KAlSeTe (Cc)
functional: r2SCAN
relative energy vs. I212121 ordering: -13.93 meV per atom

MgSiAsP (Cc), P1 order with 67% unlike pairs
functional: HSE06
relative energy vs. I212121 ordering: -2.780 meV per atom

SSeTi (Pc)
functional: LDA
remark: doubtful: it includes the strain energy of another functional's geometry
relative energy vs. I212121 ordering: 0.002 meV per atom

CuAlSTe (Pmm2)
functional: B1WC
remark: doubtful: it includes the strain energy of another functional's geometry
relative energy vs. I212121 ordering: 9.055 meV per atom

AgAsNP (C2), ordered, space group C2, 36% unlike pairs
functional: SevenNet-l3i5 (machine-learned potential)
remark: doubtful: the cells may differ in a second way, such as a distortion that only some of them made, so their differences needn't come from the stated change
relative energy vs. I212121 ordering: -80.02 meV per atom

MgGeSbAs (Ama2), C2 order with 58% unlike pairs
functional: MS2
remark: doubtful: it includes the strain energy of another functional's geometry
relative energy vs. I212121 ordering: 62.33 meV per atom

CMgSeSn (Amm2)
functional: PBEsol+D3(BJ)
remark: doubtful: it includes the strain energy of another functional's geometry
relative energy vs. I212121 ordering: 35.82 meV per atom

AgInTeSe (Cc), P1 order with 67% unlike pairs
functional: PBEsol
relative energy vs. I212121 ordering: -5.667 meV per atom

AgAlSTe (P1), ordered, space group P1, 58% unlike pairs
functional: r2SCAN
relative energy vs. I212121 ordering: 4.951 meV per atom

AlCuSSe (Cc), ordered, space group P1, 67% unlike pairs
functional: PBEsol
remark: doubtful: it relaxed to a cell whose proportions differ from the given one's by over 8%
relative energy vs. I212121 ordering: -4.110 meV per atom